[DFT-r2SCAN] C2GaNb4Zn (P-6m2): principal EFG component Vzz at the Zn site = -7.93 ×10²¹ V/m², EFG asymmetry parameter η at the Zn site = 0.00, size of the Zn NMR quadrupolar coupling CQ = 23.4 MHz, highest Zn NQR frequency = 7.02 MHz, principal EFG component Vzz at the Ga site = -14.0 ×10²¹ V/m², EFG asymmetry parameter η at the Ga site = 0.00
[DFT-r2SCAN] TiZn (P4/mmm): principal EFG component Vzz at the Ti site = 1.94 ×10²¹ V/m², EFG asymmetry parameter η at the Ti site = 0.00, size of the Ti NMR quadrupolar coupling CQ = 11.6 MHz, highest Ti NQR frequency = 2.48 MHz, principal EFG component Vzz at the Zn site = -4.21 ×10²¹ V/m², EFG asymmetry parameter η at the Zn site = 0.00